Simulation summary

Formula; Symmetry; Case; Method; Remark; Conduction band minimum below the vacuum level [eV]; experiment
MgCd4S3Se2; R3m; (11-20) surface, 8.3 Å slab; DFT-HSE06; -; 3.84; -
dibismuth tritelluride; -; freestanding sheet; MS1; -; 4.24; -
Pb4CdTe5; C2/m; (100) surface, 7.7 Å slab; DFT-PBEsol; -; 4.13; -
AgZn2GaO4; I-42m; (100) surface, 4.8 Å slab; HISS; -; 5.03; -
Pb2CdSSe2; Imm2; (010) surface, 8.9 Å slab; DFT-r2SCAN; -; 3.42; -
YScInN3; Pmmn; (010) surface, 11.8 Å slab; DFT-PBEsol; -; 2.81; -
Li2ZnSi; P6_3/mmc; (0001) surface, 4.1 Å slab; DFT-PBEsol; -; 1.94; -
indium monoantimonide; P4_2/mnm; (101) surface, 12.0 Å slab; PBEsol+D3(BJ); -; 4.12; InSb (cubic, F-43m): electron affinity 4.59 eV
Pb2CdSn2S5; R-3m; (11-20) surface, 4.1 Å slab; DFT-r2SCAN; -; 3.12; -
PbFCl-type PbFI; -; freestanding sheet, 1 layer thick; vdW-DF-cx; -; 4.42; -
Mg2AgAlS4; I-42m; (100) surface, 5.7 Å slab; DFT-r2SCAN; -; 4.31; -
In2AlAs2Sb; Cm; (010) surface, 10.8 Å slab; DFT-HSE06; -; 3.88; -
CuAsO4; I4_1md; (110) surface, 9.0 Å slab; DFT-PBEsol; -; 7.44; -
Zn2WO4; C2/c; (001) surface, 8.7 Å film; HISS; doubtful: the cells may differ in a second way, such as a distortion that only some of them made, so their differences needn't come from the stated change; 3.10; -
Cu2SiSeTe2; Cmc21; (010) surface, 10.5 Å film; BEEF-vdW; -; 4.84; -
Zn4O3S; I-42m; (100) surface, 11.9 Å slab; DFT-r2SCAN; -; 4.32; -
MgBeSe2; I-42d; (110) surface, 8.0 Å slab; DFT-HSE06; -; 2.67; -
Hg2SiS4; I-42m; (101) surface, 5.0 Å film; DFT-HSE06; -; 3.75; -
Rb2TiF5; Immm; (010) surface, 15.8 Å film; DFT-HSE06; doubtful; 2.69; -
K2SiH6; P-3m1; (11-20) surface, 10.6 Å film; r2SCAN+D4; -; 1.96; -
CaZnPH; P6_3mc; (11-20) surface, 6.0 Å slab; BLYP; -; 2.55; -
BaCaZnAs2; Cmc21; (110) surface, 12.5 Å film; TM; -; 1.89; -
SrCuSF; P4/nmm; (100) surface, 17.5 Å film; DFT-r2SCAN; -; 1.71; -
TlCoBiCl6; P312; (11-20) surface, 10.0 Å slab; DFT-r2SCAN; doubtful: the cell isn't fully relaxed; 4.99; -
AgTlO2; R-3m; (11-20) surface, 12.0 Å slab; DFT-r2SCAN; -; 5.26; -
SrPdTe; I4_1md; (110) surface, 4.7 Å slab; DFT-HSE06; -; 3.07; -
BaAu2GeTe4; I222; (010) surface, 7.9 Å slab; optPBE-vdW; -; 4.44; -
SrTiO3; R-3; (11-20) surface, 10.7 Å film; HISS; -; 1.32; SrTiO3 (Pm-3m): electron affinity 3.9 eV
InAl4P2As3; Cm; (010) surface, 6.0 Å slab; DFT-PBEsol; -; 5.06; -
ilmenite-type SnTiO3; R-3; sheet, 1 layer; DFT-HSE06; -; 2.77; -
YScCS; R3m; (11-20) surface, 3.6 Å film; DFT-PBEsol; -; 2.14; -
FrAuI2Cl; I4/mmm; (100) surface, 8.1 Å slab; DFT-r2SCAN; -; 4.76; -